DFT results

compound & symmetry & case & functional & result \\
\hline
Si$_{2}$CN$_{4}$ & Aea2, no. 41 & platinum interstitial & DFT (r2SCAN) & nearest-neighbor Pt-N distance (charge state +2) 2.07 Å; nearest-neighbor Pt-C distance (charge state 0) 2.04 Å; nearest-neighbor Pt-C distance (charge state -2) 2.02 Å; nearest-neighbor Pt-C distance (charge state -3) 2.00 Å \\
orthorhombic Ta$_{3}$N$_{5}$ & - & platinum-for-tantalum substitution, on the 8f site with 6 N neighbours at a mean 2.09 Å & DFT (r2SCAN) & nearest-neighbor Pt-N distance (charge state +3) 2.04 Å; displacement of Pt from the lattice site in charge state +3 0.13 Å; nearest-neighbor Pt-N distance (charge state -1) 2.06 Å; displacement of Pt from the lattice site in charge state -1 0.10 Å; nearest-neighbor Pt-N distance (charge state -3) 2.01 Å; displacement of Pt from the lattice site in charge state -3 0.74 Å \\
Al7BN8 & Cm & interstitial Pt, an ordered alloy & DD-RSH-CAM & nearest-neighbor Pt-N distance (charge state +4) 2.07 Å; nearest-neighbor Pt-N distance (charge state +2) 1.82 Å; nearest-neighbor Pt-B distance (charge state +1) 1.93 Å; nearest-neighbor Pt-B distance (charge state 0) 1.90 Å; nearest-neighbor Pt-B distance (charge state -2) 1.92 Å; nearest-neighbor Pt-B distance (charge state -4) 1.93 Å \\